## monoclinic HfO2, substitutional S on the O site adjacent to substitutional W on the Hf site (S_O–W_Hf), charge -1, spin 3/2, on the O site with 3 Hf at a mean 2.08 Å, about C1 symmetry, nucleus: Hf with 7 O at 1.99 to 2.28 Å, 3.84 Å from the atom with the most spin
DFT-HSE06 results
remark: hardly checked against measurements for such a metal; the isotropic part lacks core polarization
principal ¹⁷⁷Hf hyperfine value (smallest in size): 4.47 MHz
principal ¹⁷⁷Hf hyperfine value (middle in size): 5.41 MHz
principal ¹⁷⁷Hf hyperfine value (largest in size): 5.66 MHz